First-principles data

Formula; Space group; Case; Functional; Remark; Result
NiPtSb4; No. 10; V_Ni^{0} center, 24-atom cell; PBEsol; -; D(E) averaged from about 0.4 eV below to about 0.4 eV above E_F 0.423 states/eV per atom
Pd2Pt3Mg2; No. 12; -; PBEsol; -; D(E) averaged from about 0.4 eV below to about 0.4 eV above E_F 0.623 states/eV per atom
NbHf4N4; No. 87; H_i^{0} center, 36-atom cell; rVV10; -; D(E) averaged from about 0.4 eV below to about 0.4 eV above E_F 0.301 states/eV per atom
Ga2CuSc; No. 63; Pt_Cu center, 1 in 8; PBEsol; -; D(E) averaged from about 0.4 eV below to about 0.4 eV above E_F 0.387 states/eV per atom
AlZr3C2 MAX phase; No. 194; Sr_Zr center (6-fold site), 1 in 18; PBEsol; -; D(E) averaged from about 0.4 eV below to about 0.4 eV above E_F 0.357 states/eV per atom
Mo3Ti; No. 65; Ti_Mo^{0} center (next to 6 Mo and 2 Ti), 36-atom cell; vdW-DF3-opt2; doubtful: the average over energy may be far from the value at the Fermi level itself, and can even change the other way; D(E) averaged from about 0.4 eV below to about 0.4 eV above E_F 0.908 states/eV per atom
trigonal BaSi2; P-3m1; -; rev-vdW-DF2; -; D(E) averaged from about 0.4 eV below to about 0.4 eV above E_F 0.264 states/eV per atom
Ba6PdN; R-3; -; r²SCAN+SOC; -; D(E) averaged from about 0.4 eV below to about 0.4 eV above E_F 0.933 states/eV per atom
Nb4Ti4Si5Ge3; No. 6; V_Nb^{0} center (next to 4 Ge, 2 Nb, 4 Si and 2 Ti), 32-atom cell; BLYP; -; D(E) averaged from about 0.4 eV below to about 0.4 eV above E_F 0.631 states/eV per atom
Cr2Ti2C3N; No. 166; -; r²SCAN-L; -; D(E) averaged from about 0.4 eV below to about 0.4 eV above E_F 0.576 states/eV per atom
Al4Cu2Ag; No. 166; -; vdW-DF-cx; -; D(E) averaged from about 0.4 eV below to about 0.4 eV above E_F 0.293 states/eV per atom
WCoPb2O6; No. 12; Ga_Co center, 1 in 4; PBEsol; not the ground state; "D(E) averaged from about 0.4 eV below to about 0.4 eV above E_F 0.242 states/eV per atom; spin polarisation in the vicinity of the Fermi level -95.74 %; total spin moment m_s of the cell 8 μB; maximum spin magnetic moment on a single atom 2.439 μB"
Mo4AlS8; F-43m; Ti substituting for Mo, 1 in 8; HLE17; -; "D(E) averaged from about 0.4 eV below to about 0.4 eV above E_F 0.321 states/eV per atom; spin polarisation in the vicinity of the Fermi level 2.43 %; total spin moment m_s of the cell 3.762 μB; maximum spin magnetic moment on a single atom 0.839 μB"
AlCuLaSi2; No. 119; V_Al^{0} center, 25-atom cell; r²SCAN+SOC; -; D(E) averaged from about 0.4 eV below to about 0.4 eV above E_F 0.412 states/eV per atom
GaAl7Pd8; No. 227; far pair; r2SCAN; -; "D(E) averaged from about 0.4 eV below to about 0.4 eV above E_F 0.321 states/eV per atom; energy of the pair relative to the two isolated defects 0.018 eV"
In2Pt5Rh; No. 55; Rh_In^{0} center, 32-atom cell; WC; -; D(E) averaged from about 0.4 eV below to about 0.4 eV above E_F 0.913 states/eV per atom
SnGe7; No. 6; V_Sn^{0} center (site 1 of 2), 32-atom cell; r2SCAN; -; D(E) averaged from about 0.4 eV below to about 0.4 eV above E_F 0.149 states/eV per atom
Au2CuTe4; No. 12; V_Cu^{0} center, 28-atom cell; PBEsol; -; D(E) averaged from about 0.4 eV below to about 0.4 eV above E_F 0.510 states/eV per atom
MnV5Si2; No. 115; -; r²SCAN-L; doubtful: the average over energy may be far from the value at the Fermi level itself, and can even change the other way; D(E) averaged from about 0.4 eV below to about 0.4 eV above E_F 0.857 states/eV per atom
Pt14MoNb; No. 123; V_Pt^{0} center (site 5 of 5), 32-atom cell; EV93; -; D(E) averaged from about 0.4 eV below to about 0.4 eV above E_F 0.893 states/eV per atom
Al8AgNi6Pt; No. 65; -; AM05; -; D(E) averaged from about 0.4 eV below to about 0.4 eV above E_F 0.390 states/eV per atom
Ni3PtSr2Sb4; No. 115; V_Ni^{0} center (4-fold site), 30-atom cell; r2SCAN; -; D(E) averaged from about 0.4 eV below to about 0.4 eV above E_F 0.514 states/eV per atom
V2UO6; No. 162; Nb_V center, 16.7% Nb; r2SCAN; doubtful; "D(E) averaged from about 0.4 eV below to about 0.4 eV above E_F 0.262 states/eV per atom; spin polarisation in the vicinity of the Fermi level 99.65 %"
Al2Co4Si3Ge; No. 8; -; r2SCAN; -; "D(E) averaged from about 0.4 eV below to about 0.4 eV above E_F 0.331 states/eV per atom; ΔE_mix vs. P-3m1 Co2AlSi2 and P-3m1 Co2AlGe2 7.872 meV per atom"
Pt3TaS4Se4; No. 156; V_Pt^{0} center (site 1 of 3), 36-atom cell; TM; -; D(E) averaged from about 0.4 eV below to about 0.4 eV above E_F 0.431 states/eV per atom
HfNbVMoO6; R3; -; SCAN+rVV10; doubtful; "D(E) averaged from about 0.4 eV below to about 0.4 eV above E_F 0.639 states/eV per atom; spin polarisation in the vicinity of the Fermi level 21.45 %"
tetragonal MoGe2; -; -; r²SCAN+SOC; -; D(E) averaged from about 0.4 eV below to about 0.4 eV above E_F 0.202 states/eV per atom
SnGa4Pd3Ba2; No. 21; K_Ba center, 1 in 6; HSE06; -; D(E) averaged from about 0.4 eV below to about 0.4 eV above E_F 0.406 states/eV per atom
Y8Ge3SbTe4; R-3m; -; rev-vdW-DF2; -; D(E) averaged from about 0.4 eV below to about 0.4 eV above E_F 0.231 states/eV per atom
Hf2Zr4S3; P-1; -; N12; -; "D(E) averaged from about 0.4 eV below to about 0.4 eV above E_F 0.470 states/eV per atom; ΔE_mix vs. P-3m1 Zr2S and P-3m1 Hf2S 2.223 meV per atom"
NiAg4Al5; Pm; -; r²SCAN+rVV10; -; D(E) averaged from about 0.4 eV below to about 0.4 eV above E_F 0.260 states/eV per atom
Al7Ni; No. 225; -; PBEsol; -; D(E) averaged from about 0.4 eV below to about 0.4 eV above E_F 0.432 states/eV per atom